Calculated properties

1. aluminum-doped HfO2/SiO2 on (001) silicon, Si atom (bonded to 3 Si at 2.28 to 2.40 Å; 0.0 Å from the defect's centre; 1.0 Å into the Si from the Si/SiO2 interface at the channel's lower face) at a Si dangling bond (backed by three Si) (charge +1; 1.0 Å into the Si from the Si/SiO2 interface at the channel's lower face) in a stack: HSE06 (remark: one small model of the interface) q_IAO(Si) in the ground state 0.23 e
2. hydroxyl-covered hexagonal La2O3(0001) bearing 10.0 OH groups per square nanometer, adsorbed product of the step OH* + MeSO3H → O3SMe* + H2O, coverage 0.83 per nm²: r2SCAN on r2SCAN+rVV10 geometries (remark: one of several forms of this termination; the surface is metastable, as it has a lower form; the product may have lower forms) ΔE_vac relative to the adsorbate-free surface 0.13 eV
3. gas-phase ion-pair formation e⁻ + CH2=NH → H2CN⁺ (rearranged) + H⁻ + e⁻, parent molecule: methanimine: r2SCAN-D4//ωB97X-D3(BJ) (remark: not checked against measurements) thermodynamic threshold (T = 0 K) 10.50 eV
4. NiAl (Pm-3m), free-standing 0.46 nm diameter [100] nanowire, 4 atoms per repeat, as Al2Ni2: r²SCAN (remark: the relaxation wasn't fully converged; magnetic here, unlike the bulk, perhaps spuriously) average bond length change upon relaxation from the ideal cut -2.8 %, max. NW cross-sectional width (nucleus to nucleus) 2.9 Å
5. Σ31 (7-32)[11-2] symmetric tilt grain boundary in bcc Nb: r²SCAN (remark: not checked against measurements) separation energy 4.00 J m⁻²
6. alpha-MoSi2 (#139), Li replacing Mo: r²SCAN (remark: not checked against measurements) minimum principal component of the elastic dipole tensor (positive = expansive) 1.5 eV, middle principal value of the elastic dipole tensor Pij (positive = expands the crystal) 1.5 eV, largest eigenvalue of the defect force-dipole tensor (positive when the defect expands the lattice) 1.6 eV
7. glassy InGaZnO4, O atom (bonded to 1 In, 1 Ga and 1 Zn; 3.76 Å from the defect) at interstitial H (charge -1; as H on metal; nearest metals In at 1.9 Å, In at 2.0 Å, Zn at 3.3 Å, Zn at 3.3 Å and Ga at 3.3 Å): r²SCAN (remark: not checked against measurements; a learned potential made the glass; usually not the lowest form at this charge; without the cell's charged background, about 0.2 eV higher per unit of positive charge; with the core hole its sign may differ) initial-state ΔBE(O 1s) vs. the O mean in the defect-free film -0.19 eV, change in the atom's initial-state O 1s binding energy on introducing the defect -0.01 eV
8. 8-formula-unit perovskite CaTiO3 cell containing 2 N in place of O and 1 vacant O site, lowest arrangement found, stress-free, space group P1, pseudocubic axes a ≤ b ≤ c, single domain at 0 K and fixed strain: LDA (remark: the same calculation in r2SCAN+rVV10 missed its lab check; the cell is polar, so this may be a frozen ferroelectric's response; r2SCAN+rVV10 overestimates undoped CaTiO3's permittivity) lowest principal static dielectric constant 80.7, intermediate principal value of the static permittivity tensor 91.7, max. principal static k-value 162
9. the gas-phase ligand exchange IrH(CO)4 + SiH2Cl2 → IrCl(CO)4 + SiH3Cl: transition-state theory with Eckart tunneling on ωB97M-V//ωB97X-D3(BJ) (remark: not checked against measurements; part of the path wasn't followed, so the barrier may be higher) log10 of the per-collision reaction probability at 100 °C in the high-pressure limit -28.9, log10 of the per-collision reaction probability at 200 °C in the high-pressure limit -23.8, log10 of the per-collision reaction probability at 300 °C in the high-pressure limit -20.5, log10 of the per-collision reaction probability at 400 °C in the high-pressure limit -18.2
10. gaseous ZnH, name: zinc monohydride: ωB97M-V without VV10//ωB97X-D3(BJ) dipole moment 0.55 D
11. rutile PtO2, r2SCAN structure: r2SCAN with spin–orbit coupling + Boltzmann transport with a constant mean free path (remark: the same calculation in r2SCAN missed its lab check; it has a gap, or nearly one, in some functional, so may be no metal; the lattice has imaginary phonons at 295 K in one or more functionals; a component's sign depends on the scattering that is assumed) 295 K ordinary Hall coeff. (low field, B along a, − for electrons, + for holes) -25.8 ×10⁻¹⁰ m³/C, 295 K low-field ordinary Hall coefficient (B along c, electrons negative, holes positive) -1.82 ×10⁻¹⁰ m³/C, low-field ordinary Hall constant at 295 K, averaged over field directions (positive if hole-like) -17.8 ×10⁻¹⁰ m³/C
12. gas-phase dissociation Zn(NHMe)2⁻ → Zn(NHMe) + NHMe⁻: ωB97M-V//ωB97X-D3(BJ) (remark: not checked against measurements; the ion is at best metastable) reaction energy for dissociation at 0 K 2.64 eV
13. Si2H6/wz-ZnO(10-10), hydroxylated (terminal OH: 3.0 nm⁻², bridging OH: 3.0 nm⁻², H2O: 3.0 nm⁻²), coverage 0.75 per nm², intact: r2SCAN+rVV10 nearest nonbonded approach of adsorbate H to surface Zn 2.85 Å, largest change in Si–Si bond distance upon adsorption 0.008 Å, largest Δr(Si–H) upon adsorption 0.003 Å
14. polar orthorhombic (Pca21) Hf0.5Zr0.5O2 with La on 18.8% of the cation sites and compensating vacancies on 4.69% of the O sites, stress-free, one quasi-random Hf13Zr13La6O61 cell: LDA (remark: not checked against measurements) bulk modulus (Voigt–Reuss–Hill average) 199 GPa, G_VRH 83 GPa
15. 2H-WS2 (P63/mmc) with Nb on 12.5% of the W sites (2.3×10²¹ cm⁻³), bulk layered crystal, periodic array of neutral dopants, at the undoped r2SCAN+rVV10 lattice, no spin-orbit coupling: r2SCAN on r2SCAN+rVV10 geometries (remark: not checked against measurements) Fermi energy below the valence band edge for jellium doping of the pure host to the same hole density 0.725 eV
16. perovskite CaZrO3, (001) film at +2% biaxial strain, space group P21/m, pseudocubic axes a ≤ b: PBEsol on r2SCAN+rVV10 geometries (remark: not checked against measurements) mean Ca Born charge Z* parallel to a 2.46 e, mean Born charge of calcium in the b direction 2.36 e, site-averaged BEC of Ca along c 2.43 e, mean Zr Born charge Z* parallel to a 5.80 e, mean Born charge of zirconium in the b direction 5.72 e, site-averaged BEC of Zr along c 5.93 e
17. WO3 (P21/c), La on W's site: r²SCAN (remark: this charge state isn't settled) r_min(La–O), charge state q = -3 2.22 Å, Δr(La) from the lattice site, q = -3 0.15 Å
18. a free-standing (100) film of 8 cation layers cut from antipolar orthorhombic (Pbca) HfO2, indexed on a 10.0 × 5.2 × 5.0 Å cell, bare: HSE06 on r2SCAN+rVV10 geometries (remark: not checked against measurements; the k-mesh can miss a band edge) χ (bulk CBM, two-surface average) 2.64 eV
19. fragmentation of gaseous CHF2CH2 into CHF2 and CH2⁻ upon electron capture, parent molecule: 2,2-difluoroethyl radical: ωB97M-V//ωB97X-D3(BJ) (remark: not checked against measurements) thermodynamic threshold (T = 0 K) 3.76 eV
20. the aqueous cleavage of the Si-Ge bond of SiH2(GeH3)-GeH3 (a cluster model of SiGe) by OH⁻, 3 further explicit waters, etchant at 1 mol/L, an alternative to the lowest path found, direct path with no adduct: DLPNO-CCSD(T)/CBS//B3LYP-D4 plus ωB97M-V/SMD solvation (remark: this method missed its lab check; ωB97M-V's barriers for Ge and SiGe are far above those from measured etch rates) Gibbs free energy barrier at 25 °C (largest rise from the reactants or any preceding minimum) 68.5 kJ/mol
21. amorphous Ga-Zn oxide (Ga:Zn = 2:1), O vacancy holding one H (charge 0; as H on metal; the missing O was bonded to 3 Ga; nearest metals Ga at 1.7 Å, Ga at 1.9 Å, Ga at 2.2 Å, Zn at 3.1 Å and Ga at 3.1 Å): HSE06 on r2SCAN geometries (remark: not checked against measurements; a learned potential made the glass; this form is never the stable one in HSE06) standard deviation σ of the entire In, Ga and H hyperfine pattern in ESR 100.9 mT, standard deviation of the full EPR spectrum due to In, Ga and H hyperfine splittings excluding the largest-contributing nucleus 17.8 mT, unpaired-spin participation ratio relative to the cell size (about 170 atoms) 0.035
22. gas-phase DEA reaction H2S + e⁻ → SH⁻ + H: CCSD(T)//ωB97X-D3(BJ) (remark: not checked against measurements) thermodynamic threshold (T = 0 K) 1.59 eV
23. Ti(CH3)(NH3)Cl3* dissociation into Ti(NH3)Cl3* and CH3* on the N/Ti-terminated TiN(100) surface: harmonic transition-state theory on rev-vdW-DF2 (remark: this method missed its lab check on barriers) lg(k_fwd/s⁻¹) at 200 °C -0.7, lg(k_fwd/s⁻¹) at 300 °C 1.7, lg(k_fwd/s⁻¹) at 400 °C 3.4, log10(k_rev/s⁻¹) at 300 °C, per site at unit coverages 6.6
24. amorphous SiO2 dried to 1.4 free OH per nm², with strained Si atoms exposed, tetrakis(dimethylamido)hafnium adsorbed on a full inhibitor layer of butanethiol (bound by BuSH → C4H9S* + H*; 0.7 per nm²), 1.45 nm² cell: rev-vdW-DF2//r2SCAN+rVV10 (remark: not checked against measurements; one patch of a glass that a learned potential made; the slab has a lower form) molecular adsorption energy (negative if bound) -1.82 eV
25. the aqueous cleavage of the Ge-H bond of GeH(SiH3)(OH)-H (a cluster model of SiGe) by OH⁻, 3 further explicit waters, etchant at 1 mol/L, associative path: DLPNO-CCSD(T)/CBS//B3LYP-D4 plus ωB97M-V/SMD solvation (remark: this method missed its lab check; the change with temperature is unreliable; rough, as its top isn't a saddle; ωB97M-V's barriers for Ge and SiGe are far above those from measured etch rates) log10 k (Eyring, per bond, k in s⁻¹, 80 °C, 1 M etchant) -5.4
26. a-InGaO (In:Ga = 3:1), Ga atom (neighbours O at 1.88, 1.92, 1.94 and 2.11 Å; H at 1.67 Å; nearest metal In at 3.00 Å; 1.67 Å from the defect) at an O vacancy holding one H (charge -1; as H on metal; the missing O was bonded to 3 In and 1 Ga; nearest metals In at 2.0 Å, Ga at 2.1 Å, In at 2.5 Å, In at 3.3 Å and In at 3.6 Å): r²SCAN (remark: not checked against measurements; a learned potential made the glass; it may ionize in a larger cell; metals trap two of the electrons, and in HSE06 such forms are almost never as stable as charge +1; includes a lasting rearrangement of the glass; without the cell's charged background, about 0.2 eV higher per unit of positive charge; with the core hole its sign may differ) initial-state ΔBE(Ga 1s) vs. the Ga mean in the defect-free film 0.46 eV, change in the atom's initial-state Ga 1s binding energy on introducing the defect 0.07 eV
27. AlRu (#221), free-standing 0.75 nm thick (100) film, 5 atomic layers, both faces Al-terminated, with 5.6 Cl atoms/nm² adsorbed in an ordered layer on the top face, 300 K, current along [010]: RPBE on rescaled r2SCAN geometries (remark: not checked against measurements) ballistic conductance normalised to width 5.81 G₀/nm, ballistic conductance per unit cross-sectional area 0.596 ×10¹⁵ S/m², ballistic G/A as a fraction of the bulk value 0.480, ratio of electrical conductivity to that of the bulk for a common constant relaxation time 0.436, ballistic conductance normalised by that of the bare film for the same transport direction 1.22
28. amorphous In-Ga-Zn oxide (In:Ga:Zn = 3:1:2), O atom (bonded to 2 In and 1 Ga; 2.68 Å from the defect) at interstitial H (charge -1; as a hydroxyl; nearest metals Zn at 2.5 Å, Ga at 2.9 Å, In at 2.9 Å, Ga at 2.9 Å and In at 3.0 Å): r²SCAN (remark: such values missed their lab check; a learned potential made the glass; it may ionize in a larger cell; metals trap two of the electrons, and in HSE06 such forms are almost never as stable as charge +1) ¹⁷O quadrupolar coupling constant C_Q 4.47 MHz, EFG asymmetry parameter η 0.41
29. gas-phase dissociative ionization e⁻ + SnH2(OMe)2 → SnH2(OMe)⁺ + OCH3 + 2 e⁻: B2GP-PLYP-D3(BJ)//ωB97X-D3(BJ) (remark: not checked against measurements) thermodynamic threshold (T = 0 K) 10.63 eV
30. Ru (P63/mmc), in biaxial tension in (10-10), equal strains in the plane, free along its normal: r²SCAN (remark: not checked against measurements; in r2SCAN an instability sets in before the peak) ideal biaxial tensile strength σid (first peak in true stress) 44.7 GPa, engineering strain at the ideal biaxial strength 13 %, ratio of theoretical strength to biaxial modulus (σth/M) 0.063
31. flake-C10 adsorbed on Rh(211), flake-C10: two fused rings of six bare carbon atoms: r2SCAN+rVV10//rev-vdW-DF2 (remark: the same calculation in rev-vdW-DF2 missed its lab check; the slab's lower magnetic state isn't used) formation energy referenced to gas-phase CH4 and H2 17.55 eV
32. additional Cl atom in a-Ta2N, in one cell, at the most stable site, with nearby atoms Ta 2.51, Ta 2.56, Ta 2.67, Ta 2.68, Ta 2.78, N 2.79 Å away, without zero-point energy: RPBE on rescaled r2SCAN geometries (remark: not checked against measurements; the glass itself settled at a site, which makes this unsure; a most stable site has a host atom moved to another place, and a lower one may have been missed; a learned potential made the glass) incorporation energy per atom at the most stable site (Cl2 gas reference) -0.78 eV